DFT results

Within DFT-r2SCAN, Sc4Pt3Ag (R-3m) is found to have a lattice constant a of 4.680 Å and a lattice constant c of 22.97 Å.
trigonal Sm2CN2O2 (P-3m1) was studied in DFT-r2SCAN, where its net moment equals 1.43 μB per atom.
A neutral Ca monovacancy in rhombohedral calcium iodide (R-3m) (I-rich case, periodic cell with 36 atoms) was studied in r2SCAN+rVV10, where its defect formation energy equals 1.25 eV.
The (0001) surface of Pt2Te (P63/mmc) (8.7 Å film) was studied in DFT-PBEsol, where its density of states within about 0.2 eV of the Fermi level equals 0.509 states/eV per atom.
Within HISS, the (110) face of tetragonal NiBiO4 (I4_1md) (film thickness 9.5 Å) is found to have a theoretical band gap of 1.95 eV.
Within DFT-r2SCAN, a neutral interstitial O atom in tetragonal Ti2Sn (I4/mmm) (supercell of 27 atoms) is found to have a largest shift of a host atom of 0.142 Å.
Within PET-OMAD-S (machine-learned potential), the (110) surface of Hf4NbC2N3 (I4mm) (6.8 Å film) is found to have a surface energy of 1.58 J/m².
Within DFT-HSE06, a neutral Cl monovacancy (3-fold site) in orthorhombic RbCa2Cl5 (Immm) (supercell of 32 atoms) is found to have a theoretical widest gap near the Fermi level of 4.229 eV, a theoretical gap between filled and empty levels of 0.957 eV, a net spin moment of the cell of 1 μB and a largest spin moment on one atom of 0.052 μB.